Within DFT-r2SCAN, In2MoO8Sn in Cmmm is found to have a modulus of rigidity of 77.7 GPa, a Young's modulus (Y) of 205 GPa, a Poisson's ratio σ of 0.32, a density ρ of 6.43 g/cm3, a hydrostatic bulk modulus of 178 GPa and a universal elastic anisotropy (AU) of 2.3.

Within DFT-r2SCAN, B6H2O13Sr3 in P-1 is found to have a modulus of rigidity of 43.9 GPa, a Young's modulus (Y) of 113 GPa, a Poisson's ratio σ of 0.29, a density ρ of 3.57 g/cm3, a hydrostatic bulk modulus of 88.0 GPa and a universal elastic anisotropy (AU) of 0.64.